Calculated properties

Calculations on a full inhibitor layer of bis(dimethylamino)dimethylsilane (bound by SiMe2(NMe2)2 + 2 H* → SiC4H13N* + C2H7N) on native oxide of tungsten, modeled as amorphous WO3 with 4.1 OH per nm² (1.46 nm² slab cell, inhibitor loading 2.0 molecules/nm²) with rev-vdW-DF2//r2SCAN+rVV10 (remark: r2SCAN+rVV10 missed its lab check on layers' densities and losses; one patch of a glass that a learned potential made; the first product reacted further) yield a mean reaction energy per molecule of -1.18 eV and a reaction energy of putting back the most weakly held molecule of -0.59 eV.

With r2SCAN (VASP), we obtain for In substituting for Al at an intrinsic stacking fault (ISF) on (111) in AlN (aluminum nitride) (space group #216) (q = 0) a Bader charge of In (on the site nearest the fault plane) of 1.5 e, a shortest In-N distance (on the site nearest the fault plane) of 2.094 Å, a displacement of In off its site (on the site nearest the fault plane) of 0.01 Å, a Bader charge of In (far from the fault) of 1.5 e, a shortest In-N distance (far from the fault) of 2.096 Å and a displacement of In off its site (far from the fault) of 0.01 Å.

Calculations on the reaction NH3* + F* → NH2* + HF* on Al-terminated RuAl(100) with harmonic transition-state theory on optB88-vdW//rev-vdW-DF2 (remark: the same calculation in rev-vdW-DF2 missed its lab check on barriers; a lower minimum lies just before the saddle) yield a log10 of the forward rate constant in s⁻¹ (200 °C, per site at unit coverages) of -5.8, a log10 of the forward rate constant in s⁻¹ (300 °C, per site at unit coverages) of -2.7 and a log10 of the forward rate constant in s⁻¹ (400 °C, per site at unit coverages) of -0.5.

Calculations on an O atom (bonded to 1 Ga and 2 Zn at 1.82 to 1.94 Å) in low-density amorphous InGaZnO4 (5.24 g/cm³) (defect-free, melt-quenched sample 7) with LAK on r2SCAN geometries (remark: such values missed their lab check; a learned potential made the glass) yield a quadrupole coupling C_Q of ¹⁷O of 3.98 MHz.